DFT results

Task: estimate the r2SCAN+rVV10 result for the etch step (*N)2SiF2 + H2O(g) → (*N)SiF2(OH) + *NH (H2O breaking the Si-N back bond; once the site has reacted with 1 HF; the site also has a dative bond to *NH) on amorphous Si3N4 substrate covered with NH2 at 4.3 per nm² and NH at 4.3 per nm² (at the Si that starts bonded to F at 1.64, F at 1.68, N at 1.86, N at 1.96 and N at 1.97 Å, whose 1.96 Å bond breaks, 1.16 nm² cell) (remark: one patch of a glass that a learned potential made; one site of one small amorphous model; the surface is metastable, as it has a lower form).
Answer: slab HOMO energy vs. vacuum before the reaction step -5.22 eV and LUMO level of the slab before the etch step (E_vac = 0) -1.50 eV

Task: estimate the r2SCAN+rVV10//rev-vdW-DF2 result for an adlayer of atomic O on Ru(0001) (1.02 nm² cell).
Answer: mean energy of formation per adsorbate from O2(g) at 1.0 per nm² -3.20 eV, mean energy of formation per adsorbate from O2(g) at 3.9 per nm² -3.17 eV, mean energy of formation per adsorbate from O2(g) at 5.9 per nm² -2.97 eV, mean energy of formation per adsorbate from O2(g) at 7.9 per nm² -2.85 eV, mean energy of formation per adsorbate from O2(g) at 9.8 per nm² -2.72 eV and mean energy of formation per adsorbate from O2(g) at 11.8 per nm² -2.62 eV

Q: What does HSE06 on r2SCAN+rVV10 geometries give for P21/c Hf0.5Zr0.5O2 with 6.25% of the cations replaced by Ti (clamped to the polar phase's (001) plane at +3% biaxial strain, in its own lowest orientation, one quasi-random Hf15Zr15Ti2O64 cell) (remark: not checked against measurements)?
A: The energy of the highest filled state with respect to the polar Pca2_1 film's, with the anions as the alignment reference is 0.06 eV and the conduction-band-minimum shift from the polar Pca21 film's value, anion-aligned is -0.05 eV.

Q: What does HSE06-D3(BJ)//r2SCAN+rVV10 give for an inhibitor layer of 1,2,4-triazole (bound by triazole + OH* → C2H2N3* + H2O) on amorphous SiO2 with 4.1 OH/nm² (1.45 nm² cell) (remark: r2SCAN+rVV10 missed its lab check on layers' densities and losses; one patch of a glass that a learned potential made; the slab has a lower form; this layer may not form)?
A: The reaction energy per added molecule from 0 to 0.7 per nm² is 0.02 eV, the reaction energy per added molecule from 0.7 to 1.4 per nm² is 0.60 eV, the reaction energy per added molecule from 1.4 to 2.1 per nm² is 0.26 eV and the reaction energy per added molecule from 2.1 to 2.8 per nm² is 0.63 eV.

Task: estimate the r2SCAN+rVV10 result for a single copper adatom at the B-type step edge, with its triangular microfacet, on rhodium (111) (remark: this method missed its lab check on barriers; the slab's magnetism may be an artefact).
Answer: upper-terrace surface diffusion activation energy, hop mechanism 0.125 eV, diffusion barrier for hopping along the lower step edge 0.483 eV, energy barrier for an adatom at the upper step edge to hop down to the lower terrace 0.560 eV, Ehrlich-Schwoebel (ES) barrier, hopping mechanism, as descent saddle minus terrace saddle 0.485 eV, E_a for step descent by exchange (initial state at the upper step edge) 0.590 eV and step-edge (Ehrlich–Schwoebel) barrier for interlayer exchange, descent saddle minus terrace saddle 0.514 eV

Task: estimate the RPBE result for the point defect V_{Pt} in Pt [Fm-3m, #225] (remark: the same calculation in PBEsol missed its lab check).
Answer: relaxation volume -6.9 Å³, slope of the defect formation energy versus biaxial strain in the (111) plane (tensile positive) 74 meV/% and strain coefficient of the formation energy for uniaxial stress along [100], tension positive 17 meV/%

Task: estimate the r2SCAN with spin–orbit coupling + Boltzmann transport with a constant mean free path result for Y2Rh3Sn5 [Cmc21, #36] (r2SCAN structure, axes a < c < b) (remark: the same calculation in r2SCAN missed its lab check; so anisotropic that a polycrystal's value can lie far from the mean).
Answer: n_H(295 K) from the magnitude of the mean Hall coefficient 1.03 ×10²² cm⁻³ and Hall mobility per nm of mean free path at 295 K 2.61 cm²/Vs

Task: estimate the DFT-HSE06 result for the point defect Mn_{i} in C [Fd-3m, #227] (in the lowest form on its migration path) (remark: a doubtful electronic state; the same calculation in r2SCAN missed its lab check).
Answer: relaxation volume for q = +1, E_F at the VBM 14.9 Å³ and trace of the relaxation volume tensor for q = +1, E_F at the CBM 15.8 Å³

Q: What does harmonic transition-state theory on rev-vdW-DF2 give for the surface reaction HCOOH(ad) → COOH(ad) + H(ad) on ethylbenzene-modified Mo(110) (1.7 molecules nm⁻²) (1.75 nm² cell, PhEt: ethylbenzene) (remark: this method missed its lab check on clean surfaces' barriers; the barrier may be too high, as the path starts above the reactants' lowest state; the search may have missed a lower arrangement of the layer; any barrier to entering the layer is left out)?
A: The common logarithm of the reaction probability per surface collision from the gas phase at 300 °C, layer blocking not included is 0.0.

Q: What does ωB97M-V//ωB97X-D3(BJ) give for the gas-phase dissociative electron attachment e⁻ + NiPr2 → NiPr + iPr⁻ (parent molecule: diisopropylaminyl radical) (remark: not checked against measurements)?
A: The thermochemical threshold E_th(0 K) is 3.36 eV.

Task: estimate the ωB97M-V//ωB97X-D3(BJ) result for the gas-phase dissociative electron attachment e⁻ + GeH3(NEtMe) → GeH2(NEtMe)⁻ + H (remark: not checked against measurements).
Answer: thermochemical threshold E_th(0 K) 1.77 eV

Task: estimate the DFT-PBEsol result for Si on Hf's site in a stack of amorphous HfO2 between W(110) electrodes with 6.2 more O per nm² (3.2 Å from the electrode's outer plane at interface 1, in the amorphous HfO2, at a site bonded to 7 O, 8.8×10¹³ per cm²) (remark: one site in one model).
Answer: number of electrons donated to the metal gate by the defect, Bader partitioning 0.15 and Bader charge on Si 3.20 e

Task: estimate the RPBE result for a 4-atom Al cluster on the bare ZrN(100) surface (lowest form found, unreacted with the surface) (remark: the same calculation in r2SCAN+rVV10 missed its lab check).
Answer: island binding energy per atom with respect to well-separated adatoms (> 0 if bound) 0.32 eV, energy required to detach a single atom from the cluster onto the bare surface as an isolated adatom 0.56 eV, formation energy per atom with respect to bulk metal 0.15 eV, E_b/n relative to isolated gas-phase atoms (positive = bound) 3.01 eV and fragmentation energy, N → 2 + 2 atoms, both fragments adsorbed 0.28 eV

Task: estimate the PBEsol (partly with r2SCAN force constants) + T-matrix and Boltzmann transport result for the point defect Br_{Ge} in zinc blende GeSi (ordered model, charge +1, no free-carrier scattering, 1e20 defects/cm³, 300 K, relaxation-time approximation) (remark: the same calculation in r2SCAN missed its lab check on dopants that give free carriers; rough, as its electronic state depends on the k-points; the real, disordered material conducts heat much less well).
Answer: phonon frequency f_50 at 50% of the accumulated κ_ph 1.1 THz and phonon mean free path Λ corresponding to a normalized cumulative thermal conductivity of 50% 930 nm

Task: estimate the LAK on r2SCAN geometries result for a Zn atom (bonded to 4 O; 3.67 Å from the defect) at an O vacancy holding one H (charge +1; as H on metal; the missing O was bonded to 4 In; nearest metals In at 2.1 Å, In at 2.2 Å, In at 2.2 Å, In at 2.4 Å and Zn at 3.5 Å) in non-crystalline In-Zn oxide of metal composition In:Zn = 1:1 (remark: such values missed their lab check; a learned potential made the glass).
Answer: zinc-67 quadrupolar coupling C_Q 22.6 MHz

Task: estimate the DFT-PBEsol result for randomly distributed O interstitials in TiSi2 [Cmcm, #63] (3.0 per 100 lattice sites).
Answer: density ρ 4.08 g/cc and (V − V_perfect)/V_perfect at equal number of lattice sites (uncertainty ≥ 0.5 pp) 2.6 %

Task: estimate the DFT-HSE06 result for the point defect N_{O} in tetragonal rutile SnO2 (charge +1, spin 1, about Cs symmetry, nucleus: Sn with 6 O at 2.05 to 2.11 Å, 4.96 Å from the atom with the most spin, mean of 2 alike) (remark: this charge is never the stable one).
Answer: spin density integrated over the atom's Voronoi cell 0.000 electrons and d-orbital spin population in the atom's PAW sphere 0.001 electrons

Q: What does r2SCAN+rVV10 give for the reaction NH3(g) → N(surface) + 3/2 H2(g) on Al(110) surface carrying 13.3 adsorbed nitrogen atoms per nm², with no termination before adsorption (0.90 nm² cell) (remark: this method missed its lab check; a rebuilt layer, which a real surface needn't reach)?
A: The integral reaction energy at this coverage, averaged from zero coverage is -1.35 eV.

Q: What does HSE06 ΔSCF on r2SCAN+rVV10 geometries give for a surface Zn atom (bonded to 3 O, and to F of the adsorbate; 1.6 Å below the adsorbate-free surface's top heavy atom) beside reacted NF3 (split into NO (with O from the slab, on O), F (on In and Zn) and 2 × F (on Ga)) on clean amorphous InGaZnO4 (coverage 0.86 per nm²) (remark: its lab check passed, but had no case like this; one small patch, and a learned potential made the glass; its calibration, in a metal, may not carry over; other products may be lower)?
A: The Zn 2p3/2 core-level binding energy (CLBE, from the surface's pre-adsorption vacuum level, aligned to one measured peak) is 1028.29 eV.

Q: What does r2SCAN ΔSCF give for an O atom (neighbours Ga at 1.91 Å (which has 5 O), Zn at 1.94 Å (4 O), In at 2.07 Å (6 O)) in amorphous In-Ga-Zn oxide (In:Ga:Zn = 2:1:2) (defect-free, quenched sample 1) (remark: not checked against measurements; a learned potential made the glass)?
A: The O 1s core-level shift (CLS) from the mean O binding energy in the pristine film is -0.21 eV.

Q: What does DFT-HSE06 give for V_{Ga}-V_{P} in 3C-GaP (charge -3, spin 1/2, about Cs symmetry, nucleus: P with 4 Ga at 2.34 to 2.42 Å, 5.77 Å from the atom with the most spin, mean of 2 alike) (remark: the isotropic part lacks core polarization)?
A: The smallest-magnitude principal value of the ³¹P hyperfine tensor is 113 MHz, the intermediate-magnitude principal value of the ³¹P hyperfine tensor is 115 MHz and the largest-magnitude principal value of the ³¹P hyperfine tensor is 144 MHz.

Q: What does PBEsol (partly with r2SCAN force constants) + T-matrix and Boltzmann transport give for the point defect Sb_{P} in zinc blende InP [F-43m, #216] (neutral, 1e20 defects/cm³, 300 K, relaxation-time approximation) (remark: the same calculation in r2SCAN missed its lab check)?
A: The phonon frequency f_50 at 50% of the accumulated κ_ph is 1.1 THz and the phonon mean free path Λ corresponding to a normalized cumulative thermal conductivity of 50% is 270 nm.

Q: What does ωB97M-V//r2SCAN+rVV10 give for the reaction O-H* + Hf(NMe2)4 → O-Hf(NMe2)3* + HNMe2 (Hf(NMe2)4 = tetrakis(dimethylamido)hafnium) at a full inhibitor layer of trichloro(propyl)silane (bound by Si(nPr)Cl3 + H* → SiC3H7Cl2* + HCl; 2.5 per nm²) on amorphous HfO2 with 6.7 OH/nm² (1.19 nm² cell) (remark: not checked against measurements; a surface atom is drawn up, over an unknown barrier; one patch of a glass that a learned potential made; other bonds change too; the separated products may be too high)?
A: The reaction energy from the separated reactants to the separated products is -1.70 eV.

Q: What does DFT-HSE06 give for the Cl_S defect in freestanding single-layer 2H-MoS2 at −2% biaxial strain (remark: such sites, shapes and spins missed their lab check)?
A: The minimum Cl–Mo distance for defect charge -1 is 2.51 Å and the Bader net charge on chlorine in charge state -1 is -0.58 e.

Q: What does B2GP-PLYP-D3(BJ)//ωB97X-D3(BJ) give for the gas-phase dissociation Mo(CO)3(CNMe) → Mo(CO)2(CNMe) + CO (CNMe: methyl isocyanide) (remark: not checked against measurements)?
A: The bond dissociation energy at 0 K is 1.90 eV.

Task: estimate the ωB97M-V//PBE0-D3(BJ) result for the gas-phase reaction Al(CH3CH(CH2)CH3)F2 → AlHF2 + CH3C(CH2)CH3 (remark: not checked against measurements).
Answer: molar reaction enthalpy at 298 K 112.5 kJ/mol

Task: estimate the rev-vdW-DF2//r2SCAN+rVV10 result for the reaction As (adatom) + Si (top layer) → As (top layer) + Si (adatom) (an adatom's exchange into the top layer) on clean Si(001)-2×1, strained by −3.0% in its plane (2.22 nm² cell) (remark: not checked against measurements; a bare dimer is flat rather than buckled in some state).
Answer: activation barrier 0.94 eV, reverse activation barrier E_a(rev) 0.99 eV and effective energy barrier (largest climb from any state to any later state on the path) 0.94 eV

Q: What does rev-vdW-DF2 give for Mo(CH3C(CH2)(CH3)N)((CH3)3CN) adsorbed on Si-terminated hexagonal MoSi2(10-11)?
A: The shortest adsorbate-surface Mo-Mo bond length is 2.44 Å, the minimum bond length from adsorbed-species molybdenum to surface silicon is 2.59 Å, the minimum bond length from adsorbed-species carbon to surface silicon is 1.91 Å, the minimum bond length from adsorbed-species nitrogen to surface silicon is 1.79 Å, the minimum bond length from adsorbed-species nitrogen to surface molybdenum is 2.30 Å and the longest C-C bond length in the adsorbate is 1.56 Å.

Q: What does RPBE//r2SCAN+rVV10 give for the reaction Cl* + H* → HCl(g) (recombinative desorption; both atoms leave one Si atom) with both atoms from the first of two neighbouring top atoms that aren't dimerised (SiH-Cl and SiH-H) on otherwise H-covered Si(001)-2×1, strained by +3.0% in its plane (2.51 nm² cell) (remark: r2SCAN+rVV10 missed its lab check on barriers)?
A: The activation barrier is 2.39 eV and the E_b,rev referenced to the adsorbed products is 0.45 eV.

Q: What does rev-vdW-DF2 give for HfHNCl adsorbed on the Hf/N-terminated HfN(100) surface?
A: The d(Hf–H) in the adsorbate is 1.98 Å and the d(Hf–N) in the adsorbate is 1.86 Å.

Task: estimate the r2SCAN+rVV10 result for tetraisopropoxohafnium adsorbed on model native oxide of Cu: Cu2O(100), bridging OH coverage 5.6 per nm² (1.43 nm² cell) (remark: crowded by its periodic images; includes a rearrangement of the surface).
Answer: minimum interatomic distance between Hf of the adsorbed molecule and O of the substrate surface 2.13 Å, minimum interatomic distance between O of the adsorbed molecule and Cu of the substrate surface 1.88 Å, minimum interatomic distance between O of the adsorbed molecule and H of the substrate surface 1.84 Å, maximum Hf-O bond strain in the molecule on adsorption 13 % and net charge of the adsorbed molecule by Bader charge analysis 0.03 e

Task: estimate the B3LYP-D4/C-PCM result for the second transition state in the aqueous cleavage of the Ga-O bond of Ga(OH)2(H2O)-OSn(OH)3 (a cluster model of an oxide of In, Ga, Zn or Sn, such as IGZO or ITO) by H2O2 (keeping its O-O bond) (3 further explicit waters, etchant at 1 mol/L, a path on which the metal first binds the new group; at this point: Ga-O breaks).
Answer: Ga-O bond distance (bond to the leaving group) 2.825 Å and imag. freq. (abs. value) 90 1/cm